formula	space group	case	theory	density of electronic states g(E) within roughly 0.4 eV on either side of the Fermi level [states/eV per atom]	energy difference ΔE with respect to the unstrained lattice [meV atom⁻¹]	uniaxial stress σ (positive in tension) [GPa]
Sr8RuIr3	Pm-3m, #221	-1% uniaxial strain along [111]	r2SCAN	0.723	0.196	-0.215